Relaxed structures from a DFT study of TaCl5 adsorbed on chlorinated monoclinic HfO2(-111), with 2.3 terminal Cl and 6.9 bridging Cl per nm²

They can include metastable forms and reference structures, such as a clean host or a free molecule. Learned potentials proposed many of the starting structures, and made any amorphous part.

A slab (Cl29Hf36O60Ta), relaxed in r2SCAN+rVV10 with the first 42 atoms held:
126
Lattice="11.8704 0 0 -4.9449 11.0328 0 0 0 32" pbc="T T F"
Cl 4.511 2.11 5
Cl -1.092 5.788 5.001
Cl 5.171 9.465 5
Cl -0.351 2.509 5.469
Cl 5.913 6.187 5.468
Cl 0.31 9.863 5.469
Cl 7.944 3.608 5.684
Cl 2.34 7.286 5.684
Cl -3.265 10.963 5.684
Cl 7.888 0.628 5.99
Cl 2.283 4.305 5.99
Cl -3.322 7.982 5.99
O 10.39 0.469 7.192
Hf 9.594 2.335 7.177
O 4.785 4.146 7.191
Hf 3.989 6.012 7.177
O -0.821 7.824 7.192
Hf -1.616 9.69 7.177
Hf 3.752 2.41 7.281
Hf -1.853 6.087 7.281
Hf 4.412 9.765 7.281
O 4.139 0.48 7.472
O -1.466 4.158 7.473
O 4.799 7.835 7.473
Hf 6.124 0.074 7.667
Hf 0.519 3.752 7.667
Hf 6.784 7.429 7.666
O 1.78 2.051 7.759
O 8.045 5.729 7.76
O 2.44 9.406 7.759
Hf 0.452 0.42 7.875
Hf 6.717 4.098 7.874
Hf 1.112 7.775 7.874
O 5.896 2.092 8.122
O 0.29 5.77 8.122
O 6.556 9.447 8.122
O -0.585 2.196 8.509
O 5.681 5.873 8.509
O 0.076 9.551 8.509
O 8.383 2.891 8.671
O 2.777 6.569 8.671
O -2.828 10.246 8.671
O 3.763 2.92 9.389
O -1.847 6.602 9.388
O 4.418 10.275 9.388
O 6.625 0.19 9.746
O 1.02 3.868 9.745
O 7.282 7.545 9.748
O 0.229 0.289 9.985
O 6.494 3.966 9.986
O 0.891 7.646 9.986
Hf 5.447 2.026 10.274
Hf -0.171 5.714 10.284
Hf 6.099 9.387 10.283
O -1.413 4.088 10.448
O 4.195 0.412 10.451
O 4.851 7.762 10.453
Hf -0.275 2.313 10.621
Hf 5.992 5.992 10.625
Hf 0.387 9.671 10.628
Hf 8.528 3.479 10.668
Hf 2.922 7.155 10.67
Hf -2.682 10.833 10.668
O 9.672 1.692 10.825
O 4.065 5.363 10.836
O -1.536 9.049 10.828
Hf 8.432 0.061 10.983
Hf 2.81 3.741 10.97
Hf -2.782 7.421 10.982
O 1.757 1.82 11.291
O 8.019 5.501 11.295
O 2.415 9.173 11.303
O 7.239 1.908 11.514
O 1.629 5.586 11.516
O -3.969 9.265 11.513
O 4.499 2.839 11.884
O -1.109 6.526 11.882
O 5.157 10.2 11.88
O -0.113 2.909 12.636
O 6.133 6.573 12.647
O 0.536 10.266 12.648
O 8.851 3.59 12.745
O 3.244 7.249 12.754
O -2.362 10.948 12.75
O 7.976 0.003 13.148
O 2.38 3.678 13.132
O -3.238 7.358 13.146
Hf 1.544 1.674 13.413
Hf 7.818 5.359 13.414
Hf 2.208 9.032 13.42
O 0.206 0.057 13.495
O 6.478 3.741 13.477
O 0.869 7.417 13.51
Hf 7.743 2.023 13.572
Hf 2.125 5.7 13.571
Hf -3.477 9.38 13.575
O 9.728 1.623 13.788
O -1.49 8.981 13.801
Hf 4.515 3.353 13.923
O 4.106 5.285 13.858
Hf -1.103 7.051 13.996
Hf 5.162 10.725 13.991
O 3.458 1.635 14.135
Hf -1.347 3.446 14.131
O -2.134 5.31 14.108
Hf 4.913 7.117 14.148
O 4.131 8.981 14.098
Hf -0.694 10.8 14.149
Cl 5.973 1.52 15.257
Cl 0.386 5.143 15.269
Cl 6.639 8.816 15.267
Cl 0.308 2.164 15.598
Cl 6.575 5.831 15.61
Cl 0.983 9.559 15.61
Cl 8.601 3.261 15.79
Cl 2.969 6.965 15.806
Cl -2.658 10.602 15.781
Cl 3.666 3.691 16.285
Cl -1.813 7.352 16.284
Cl 4.422 11.028 16.271
Cl 4.332 0.889 18.196
Cl 6.316 3.446 18.367
Cl 1.789 2.825 18.87
Ta 4.091 3.094 18.95
Cl 3.815 5.386 19.141
Cl 4.394 2.655 21.131

A slab (Cl29Hf36O60Ta), relaxed in r2SCAN+rVV10 with the first 42 atoms held:
126
Lattice="11.8704 0 0 -4.9449 11.0328 0 0 0 32" pbc="T T F"
Cl 4.511 2.11 5
Cl -1.092 5.788 5.001
Cl 5.171 9.465 5
Cl -0.351 2.509 5.469
Cl 5.913 6.187 5.468
Cl 0.31 9.863 5.469
Cl 7.944 3.608 5.684
Cl 2.34 7.286 5.684
Cl -3.265 10.963 5.684
Cl 7.888 0.628 5.99
Cl 2.283 4.305 5.99
Cl -3.322 7.982 5.99
O 10.39 0.469 7.192
Hf 9.594 2.335 7.177
O 4.785 4.146 7.191
Hf 3.989 6.012 7.177
O -0.821 7.824 7.192
Hf -1.616 9.69 7.177
Hf 3.752 2.41 7.281
Hf -1.853 6.087 7.281
Hf 4.412 9.765 7.281
O 4.139 0.48 7.472
O -1.466 4.158 7.473
O 4.799 7.835 7.473
Hf 6.124 0.074 7.667
Hf 0.519 3.752 7.667
Hf 6.784 7.429 7.666
O 1.78 2.051 7.759
O 8.045 5.729 7.76
O 2.44 9.406 7.759
Hf 0.452 0.42 7.875
Hf 6.717 4.098 7.874
Hf 1.112 7.775 7.874
O 5.896 2.092 8.122
O 0.29 5.77 8.122
O 6.556 9.447 8.122
O -0.585 2.196 8.509
O 5.681 5.873 8.509
O 0.076 9.551 8.509
O 8.383 2.891 8.671
O 2.777 6.569 8.671
O -2.828 10.246 8.671
O 3.758 2.92 9.387
O -1.842 6.597 9.39
O 4.418 10.279 9.387
O 6.622 0.19 9.748
O 1.02 3.867 9.746
O 7.285 7.546 9.745
O 0.231 0.291 9.986
O 6.494 3.966 9.985
O 0.888 7.643 9.986
Hf 5.439 2.032 10.283
Hf -0.158 5.704 10.275
Hf 6.094 9.391 10.284
O 4.853 7.765 10.448
O 4.19 0.407 10.453
O -1.41 4.089 10.452
Hf -0.273 2.316 10.628
Hf 5.991 5.991 10.622
Hf 0.386 9.67 10.625
Hf 8.528 3.478 10.668
Hf 2.922 7.157 10.668
Hf -2.683 10.832 10.67
O 9.674 1.693 10.828
O 4.066 5.37 10.825
O -1.54 9.041 10.835
Hf 8.428 0.065 10.983
Hf 2.827 3.738 10.984
Hf -2.795 7.418 10.971
O 1.754 1.817 11.303
O 8.022 5.497 11.291
O 2.414 9.179 11.295
O 7.241 1.91 11.512
O 1.634 5.585 11.514
O -3.977 9.264 11.516
O 4.496 2.845 11.879
O -1.106 6.516 11.884
O 5.156 10.203 11.882
O -0.126 2.91 12.648
O 6.151 6.586 12.636
O 0.528 10.25 12.647
O 3.245 7.267 12.746
O 8.848 3.592 12.75
O -2.362 10.926 12.754
O 7.972 0.003 13.146
O 2.37 3.68 13.149
O -3.226 7.355 13.133
Hf 1.547 1.677 13.421
Hf 7.809 5.351 13.413
Hf 2.213 9.037 13.414
O 0.208 0.061 13.51
O 6.471 3.734 13.495
O 0.872 7.418 13.477
Hf 7.732 2.025 13.575
Hf 2.138 5.7 13.572
Hf -3.481 9.377 13.572
O 9.72 1.625 13.801
O 4.122 5.301 13.787
Hf -1.091 7.03 13.924
O -1.5 8.962 13.858
Hf 4.501 3.369 13.992
Hf 5.162 10.729 13.997
O 3.47 1.626 14.098
O -2.147 5.312 14.135
Hf 4.918 7.124 14.131
O 4.131 8.988 14.109
Hf -0.693 10.794 14.148
Hf -1.355 3.445 14.151
Cl 5.978 1.459 15.266
Cl 0.368 5.196 15.256
Cl 6.651 8.82 15.27
Cl 0.322 2.202 15.61
Cl 6.572 5.841 15.598
Cl 0.969 9.507 15.61
Cl 8.549 3.247 15.781
Cl 2.995 6.938 15.789
Cl -2.636 10.642 15.807
Cl 3.761 3.673 16.271
Cl -1.935 7.369 16.286
Cl 4.45 11.029 16.284
Cl -1.27 4.559 18.189
Cl 0.71 7.116 18.374
Cl 8.054 6.485 18.862
Ta -1.516 6.76 18.952
Cl -1.799 9.05 19.148
Cl -1.218 6.315 21.131

A slab (Cl29Hf36O60Ta), relaxed in r2SCAN+rVV10 with the first 42 atoms held:
126
Lattice="11.8704 0 0 -4.9449 11.0328 0 0 0 32" pbc="T T F"
Cl 4.511 2.11 5
Cl -1.092 5.788 5.001
Cl 5.171 9.465 5
Cl -0.351 2.509 5.469
Cl 5.913 6.187 5.468
Cl 0.31 9.863 5.469
Cl 7.944 3.608 5.684
Cl 2.34 7.286 5.684
Cl -3.265 10.963 5.684
Cl 7.888 0.628 5.99
Cl 2.283 4.305 5.99
Cl -3.322 7.982 5.99
O 10.39 0.469 7.192
Hf 9.594 2.335 7.177
O 4.785 4.146 7.191
Hf 3.989 6.012 7.177
O -0.821 7.824 7.192
Hf -1.616 9.69 7.177
Hf 3.752 2.41 7.281
Hf -1.853 6.087 7.281
Hf 4.412 9.765 7.281
O 4.139 0.48 7.472
O -1.466 4.158 7.473
O 4.799 7.835 7.473
Hf 6.124 0.074 7.667
Hf 0.519 3.752 7.667
Hf 6.784 7.429 7.666
O 1.78 2.051 7.759
O 8.045 5.729 7.76
O 2.44 9.406 7.759
Hf 0.452 0.42 7.875
Hf 6.717 4.098 7.874
Hf 1.112 7.775 7.874
O 5.896 2.092 8.122
O 0.29 5.77 8.122
O 6.556 9.447 8.122
O -0.585 2.196 8.509
O 5.681 5.873 8.509
O 0.076 9.551 8.509
O 8.383 2.891 8.671
O 2.777 6.569 8.671
O -2.828 10.246 8.671
O 3.763 2.92 9.389
O -1.847 6.602 9.387
O 4.418 10.274 9.387
O 6.625 0.19 9.746
O 1.02 3.868 9.745
O 7.282 7.545 9.748
O 0.229 0.289 9.985
O 6.494 3.966 9.986
O 0.891 7.646 9.986
Hf 5.447 2.026 10.274
Hf -0.171 5.714 10.284
Hf 6.099 9.387 10.283
O -1.413 4.087 10.448
O 4.195 0.412 10.451
O 4.851 7.762 10.453
Hf -0.275 2.313 10.622
Hf 5.992 5.992 10.625
Hf 0.387 9.671 10.628
Hf 8.528 3.479 10.668
Hf 2.922 7.154 10.67
Hf -2.682 10.833 10.668
O 9.672 1.692 10.825
O 4.065 5.363 10.835
O -1.536 9.049 10.827
Hf 8.432 0.06 10.983
Hf 2.81 3.74 10.971
Hf -2.782 7.42 10.982
O 1.757 1.82 11.291
O 8.019 5.501 11.295
O 2.415 9.172 11.303
O 7.239 1.907 11.514
O 1.629 5.586 11.516
O -3.97 9.265 11.512
O 4.5 2.839 11.884
O -1.109 6.526 11.882
O 5.157 10.2 11.879
O -0.113 2.909 12.636
O 6.133 6.573 12.647
O 0.535 10.265 12.648
O 8.851 3.59 12.745
O 3.243 7.249 12.754
O -2.362 10.947 12.75
O 7.975 0.002 13.148
O 2.379 3.678 13.133
O -3.239 7.358 13.146
Hf 1.544 1.673 13.413
Hf 7.818 5.359 13.414
Hf 2.208 9.032 13.421
O 0.206 0.056 13.495
O 6.478 3.741 13.477
O 0.869 7.416 13.51
Hf 7.743 2.022 13.572
Hf 2.125 5.7 13.572
Hf -3.478 9.38 13.575
O 9.728 1.623 13.787
O -1.49 8.981 13.801
Hf 4.515 3.353 13.924
O 4.106 5.284 13.858
Hf -1.103 7.051 13.997
Hf 5.162 10.725 13.992
O 3.458 1.634 14.134
Hf -1.347 3.446 14.131
O -2.134 5.31 14.108
Hf 4.913 7.116 14.148
O 4.131 8.981 14.098
Hf -0.695 10.8 14.15
Cl 5.973 1.519 15.255
Cl 0.385 5.143 15.27
Cl 6.638 8.815 15.266
Cl 0.307 2.164 15.598
Cl 6.575 5.83 15.609
Cl 0.982 9.557 15.61
Cl 8.6 3.261 15.789
Cl 2.97 6.964 15.806
Cl -2.659 10.602 15.781
Cl 3.67 3.691 16.286
Cl -1.815 7.352 16.284
Cl 4.421 11.029 16.27
Cl 4.345 0.881 18.19
Cl 6.315 3.447 18.374
Cl 1.792 2.798 18.863
Ta 4.091 3.082 18.952
Cl 3.8 5.371 19.15
Cl 4.393 2.638 21.132

A slab (Cl29Hf36O60Ta), relaxed in r2SCAN+rVV10 with the first 42 atoms held:
126
Lattice="11.8704 0 0 -4.9449 11.0328 0 0 0 32" pbc="T T F"
Cl 4.511 2.11 5
Cl -1.092 5.788 5.001
Cl 5.171 9.465 5
Cl -0.351 2.509 5.469
Cl 5.913 6.187 5.468
Cl 0.31 9.863 5.469
Cl 7.944 3.608 5.684
Cl 2.34 7.286 5.684
Cl -3.265 10.963 5.684
Cl 7.888 0.628 5.99
Cl 2.283 4.305 5.99
Cl -3.322 7.982 5.99
O 10.39 0.469 7.192
Hf 9.594 2.335 7.177
O 4.785 4.146 7.191
Hf 3.989 6.012 7.177
O -0.821 7.824 7.192
Hf -1.616 9.69 7.177
Hf 3.752 2.41 7.281
Hf -1.853 6.087 7.281
Hf 4.412 9.765 7.281
O 4.139 0.48 7.472
O -1.466 4.158 7.473
O 4.799 7.835 7.473
Hf 6.124 0.074 7.667
Hf 0.519 3.752 7.667
Hf 6.784 7.429 7.666
O 1.78 2.051 7.759
O 8.045 5.729 7.76
O 2.44 9.406 7.759
Hf 0.452 0.42 7.875
Hf 6.717 4.098 7.874
Hf 1.112 7.775 7.874
O 5.896 2.092 8.122
O 0.29 5.77 8.122
O 6.556 9.447 8.122
O -0.585 2.196 8.509
O 5.681 5.873 8.509
O 0.076 9.551 8.509
O 8.383 2.891 8.671
O 2.777 6.569 8.671
O -2.828 10.246 8.671
O 3.758 2.925 9.387
O -1.847 6.597 9.388
O 4.423 10.275 9.39
O 6.625 0.191 9.745
O 1.017 3.867 9.748
O 7.285 7.545 9.746
O 0.228 0.288 9.986
O 6.496 3.968 9.986
O 0.889 7.644 9.985
Hf 5.434 2.036 10.284
Hf -0.167 5.71 10.284
Hf 6.107 9.381 10.274
O 4.192 0.41 10.447
O -1.415 4.085 10.453
O 4.855 7.767 10.452
Hf -0.274 2.315 10.625
Hf 5.992 5.993 10.628
Hf 0.386 9.668 10.622
Hf 8.527 3.477 10.67
Hf 2.923 7.155 10.668
Hf -2.683 10.835 10.668
O 9.67 1.685 10.836
O 4.069 5.371 10.828
O -1.539 9.047 10.825
Hf 8.415 0.062 10.971
Hf 2.823 3.743 10.983
Hf -2.779 7.416 10.983
O 1.754 1.824 11.295
O 8.02 5.495 11.304
O 2.417 9.175 11.291
O 7.234 1.908 11.516
O 1.636 5.588 11.513
O -3.971 9.262 11.514
O 4.496 2.848 11.882
O -1.109 6.522 11.88
O 5.16 10.194 11.884
O -0.132 2.895 12.647
O 6.14 6.587 12.648
O 0.547 10.264 12.636
O -2.36 10.945 12.746
O 8.848 3.571 12.754
O 3.243 7.269 12.75
O 7.984 0 13.133
O 2.367 3.68 13.146
O -3.235 7.357 13.149
Hf 1.553 1.682 13.414
Hf 7.813 5.354 13.421
Hf 2.204 9.029 13.413
O 0.212 0.063 13.477
O 6.474 3.738 13.51
O 0.866 7.411 13.496
Hf 7.73 2.022 13.572
Hf 2.127 5.702 13.575
Hf -3.467 9.377 13.572
O 4.115 5.303 13.801
O -1.483 8.978 13.787
O 9.711 1.607 13.858
Hf 5.175 10.708 13.924
Hf 4.502 3.374 13.997
Hf -1.104 7.047 13.992
O 3.471 1.632 14.109
Hf -1.353 3.439 14.149
O -2.135 5.303 14.098
O 4.118 8.989 14.135
Hf -0.687 10.801 14.131
Hf 4.911 7.122 14.15
Cl 5.991 1.465 15.27
Cl 0.373 5.137 15.267
Cl 6.634 8.874 15.256
Cl 0.31 2.152 15.61
Cl 6.588 5.88 15.61
Cl 0.967 9.519 15.598
Cl 8.575 3.287 15.807
Cl 2.946 6.925 15.782
Cl -2.61 10.616 15.79
Cl 9.276 0.014 16.286
Cl 3.791 3.674 16.284
Cl -1.844 7.351 16.271
Cl 5.003 8.234 18.191
Cl 6.974 10.799 18.377
Cl 2.451 10.152 18.863
Ta 4.75 10.434 18.954
Cl 9.405 1.691 19.154
Cl 5.049 9.988 21.134

A slab (Cl29Hf36O60Ta), relaxed in r2SCAN+rVV10 with the first 42 atoms held:
126
Lattice="11.8704 0 0 -4.9449 11.0328 0 0 0 32" pbc="T T F"
Cl 4.511 2.11 5
Cl -1.092 5.788 5.001
Cl 5.171 9.465 5
Cl -0.351 2.509 5.469
Cl 5.913 6.187 5.468
Cl 0.31 9.863 5.469
Cl 7.944 3.608 5.684
Cl 2.34 7.286 5.684
Cl -3.265 10.963 5.684
Cl 7.888 0.628 5.99
Cl 2.283 4.305 5.99
Cl -3.322 7.982 5.99
O 10.39 0.469 7.192
Hf 9.594 2.335 7.177
O 4.785 4.146 7.191
Hf 3.989 6.012 7.177
O -0.821 7.824 7.192
Hf -1.616 9.69 7.177
Hf 3.752 2.41 7.281
Hf -1.853 6.087 7.281
Hf 4.412 9.765 7.281
O 4.139 0.48 7.472
O -1.466 4.158 7.473
O 4.799 7.835 7.473
Hf 6.124 0.074 7.667
Hf 0.519 3.752 7.667
Hf 6.784 7.429 7.666
O 1.78 2.051 7.759
O 8.045 5.729 7.76
O 2.44 9.406 7.759
Hf 0.452 0.42 7.875
Hf 6.717 4.098 7.874
Hf 1.112 7.775 7.874
O 5.896 2.092 8.122
O 0.29 5.77 8.122
O 6.556 9.447 8.122
O -0.585 2.196 8.509
O 5.681 5.873 8.509
O 0.076 9.551 8.509
O 8.383 2.891 8.671
O 2.777 6.569 8.671
O -2.828 10.246 8.671
O 3.758 2.92 9.387
O -1.842 6.597 9.39
O 4.418 10.279 9.387
O 6.622 0.19 9.748
O 1.02 3.868 9.746
O 7.285 7.546 9.745
O 0.231 0.291 9.986
O 6.494 3.967 9.985
O 0.888 7.643 9.986
Hf 5.439 2.032 10.283
Hf -0.158 5.704 10.274
Hf 6.094 9.391 10.284
O 4.853 7.765 10.448
O 4.191 0.407 10.453
O -1.41 4.089 10.452
Hf -0.273 2.316 10.628
Hf 5.991 5.991 10.622
Hf 0.387 9.67 10.625
Hf 8.528 3.478 10.668
Hf 2.922 7.157 10.668
Hf -2.683 10.832 10.67
O 9.674 1.694 10.828
O 4.066 5.37 10.825
O -1.54 9.041 10.835
Hf 8.428 0.065 10.982
Hf 2.827 3.738 10.984
Hf -2.795 7.418 10.97
O 1.754 1.818 11.303
O 8.023 5.498 11.291
O 2.414 9.179 11.295
O 7.241 1.91 11.513
O 1.634 5.585 11.514
O -3.977 9.264 11.516
O 4.496 2.845 11.879
O -1.106 6.517 11.884
O 5.156 10.203 11.882
O -0.125 2.91 12.648
O 6.152 6.586 12.636
O 0.528 10.251 12.647
O 3.245 7.267 12.746
O 8.848 3.592 12.75
O -2.362 10.927 12.754
O 7.972 0.003 13.146
O 2.37 3.68 13.149
O -3.226 7.356 13.132
Hf 1.548 1.677 13.421
Hf 7.809 5.351 13.413
Hf 2.213 9.037 13.414
O 0.208 0.061 13.51
O 6.471 3.734 13.496
O 0.873 7.418 13.477
Hf 7.732 2.025 13.575
Hf 2.138 5.7 13.572
Hf -3.481 9.378 13.572
O 9.72 1.626 13.801
O 4.122 5.301 13.787
Hf -1.091 7.031 13.923
O -1.499 8.962 13.857
Hf 4.502 3.37 13.992
Hf 5.162 10.729 13.997
O 3.471 1.626 14.097
O -2.147 5.312 14.135
Hf 4.918 7.124 14.131
O 4.131 8.988 14.108
Hf -0.692 10.794 14.148
Hf -1.355 3.445 14.15
Cl 5.978 1.46 15.267
Cl 0.367 5.197 15.257
Cl 6.651 8.821 15.27
Cl 0.322 2.203 15.61
Cl 6.573 5.841 15.598
Cl 0.969 9.508 15.609
Cl 8.551 3.248 15.782
Cl 2.995 6.939 15.789
Cl -2.636 10.643 15.805
Cl 3.761 3.674 16.271
Cl -1.938 7.371 16.284
Cl 4.45 11.03 16.284
Cl -1.273 4.573 18.199
Cl 0.708 7.131 18.372
Cl 8.052 6.504 18.867
Ta -1.518 6.778 18.952
Cl -1.799 9.069 19.139
Cl -1.218 6.342 21.134
